First-principles data

formula	symmetry	case	expt.	functional	remark	result
orthorhombic ordered AlP0.75As0.25	Pmm2	-	-	r²SCAN	without LO-TO splitting	maximum zone-center phonon frequency (no LO-TO splitting) 440 cm-1
L12 MnPt3	Pm-3m	+1% biaxial strain in the (111) plane	unstrained MnPt3 (Pm-3m): ordered moment = 3.6 μB (for Mn)	OFR2	-	N(E) within ~0.2 eV of EF 0.776 states/eV per atom; average Fermi velocity 4.259 10⁵ m/s; DOS spin polarization near EF 20.41 %; maximum local spin moment 3.882 μB; ΔE vs. the undeformed cell 3.349 meV/atom; half-trace of the in-plane stress tensor (compression negative) 3.926 GPa